crystal, symmetry, system, theory, "mean distance from P to 4 Zn neighbours (for the defect's P, 64-site cell, one k-point) [Å]"
ZnTe, F-43m, "P on Te's site, charge -1, Td symmetry", HSE06 at r²SCAN's lattice, 2.331